DFT results

compound, space group, case, theory, result, expt.
chalcopyrite CdSiAs₂, I4̄2d, -, DFT-r2SCAN, a 5.920 Å; unit-cell parameter c 10.94 Å; density 5.029 g/cm^3; ⟨d_NN⟩ 2.437 Å; average distance from Cd to its 4 nearest neighbors 2.650 Å, "a = 5.884, c = 10.882 Å (chalcopyrite, 298 K), density 5.12 g/cm³ (chalcopyrite, 298 K, X-ray)"
ordered Si₀.₅Ge₀.₅, P2₁/m, "S_Ge (next to 3 Ge and 1 Si), -1.2% (001) biaxial strain ({110} of the parent cubic lattice), 1 out of 16 replaced", DFT-PBE, a 5.532 Å; unit cell dimension b 3.925 Å; unit-cell parameter c 8.071 Å; average distance from the dopant site to its 4 nearest neighbors 2.521 Å; per-atom volume change ΔV/V_0 1.085 %, -